DFT results

formula  space group  case  method  remark  surface energy per unit area [J/m2]
IrPtSi2Y(1 0 0) surface  P4/nmm, #129  6.1 Å thin film  hybrid DFT (HSE06)  doubtful: it includes the strain energy of another functional's geometry  1.98